As3Hg4Rb in P4/mmm, lattice fixed to that of CsHg4As3 by PBE → DOS within ~0.2 eV of EF 0.399 states/eV per atom
AlCu in R-3m by AM05 → DOS within ~0.2 eV of EF 0.300 states/eV per atom, mean Fermi speed 9.477 10⁵ m/s
orthorhombic NiSi in Pnma by TPSS → DOS within ~0.2 eV of EF 0.256 states/eV per atom
GePt2 in P6_3/mmc by r2SCAN → DOS within ~0.2 eV of EF 0.483 states/eV per atom
Br2Cu in C2/m, +1.6% (001) biaxial strain, out-of-plane dimension fixed by PBE+D3(BJ) → DOS within ~0.2 eV of EF 0.694 states/eV per atom, mean Fermi speed 3.385 10⁵ m/s, total energy per atom referenced to zero strain 2.576 meV per atom, average in-plane stress (tensile positive) 1.066 GPa
B2FeNi in Amm2 by PBEsol → DOS within ~0.2 eV of EF 0.456 states/eV per atom, mean Fermi speed 3.009 10⁵ m/s, degree of spin polarisation around EF 5.85 %, maximum local spin moment 0.946 μB
AlBC in P-6m2 by PBE → DOS within ~0.2 eV of EF 0.170 states/eV per atom, mean Fermi speed 9.972 10⁵ m/s
CaNi2P2 in I4/mmm, +2.4% [001] uniaxial strain by PBEsol → DOS within ~0.2 eV of EF 0.453 states/eV per atom, total energy per atom referenced to zero strain 4.560 meV per atom, uniaxial stress (+ tensile, − compressive) 4.210 GPa
CuInSn in P3m1, lattice fixed to that of AgInSn by revPBE → DOS within ~0.2 eV of EF 0.481 states/eV per atom, mean Fermi speed 9.226 10⁵ m/s
KAgNiP2 in I-4m2 by PBEsol → DOS within ~0.2 eV of EF 0.476 states/eV per atom
NiSb in P6_3/mmc, initial structure: wurtzite by PBEsol → DOS within ~0.2 eV of EF 0.700 states/eV per atom, energy difference ΔE with respect to the P63/mmc phase 374.9 meV per atom
Sb2Te3 in C2/c, pressure: 2 GPa by LDA (remark: doubtful) → DOS within ~0.2 eV of EF 0.393 states/eV per atom
BiCuFN in R3m, lattice fixed to that of CuBiNH by LDA (remark: doubtful) → DOS within ~0.2 eV of EF 0.342 states/eV per atom
Au2O4PbPd in I-4m2 by LAK → DOS within ~0.2 eV of EF 0.318 states/eV per atom
PbSiSn2 in R3m, lattice fixed to that of Sn2GeSi by PBEsol → DOS within ~0.2 eV of EF 0.152 states/eV per atom, mean Fermi speed 4.729 10⁵ m/s
GaP2Sb in P3m1 by PBE+D3(BJ) → DOS within ~0.2 eV of EF 0.355 states/eV per atom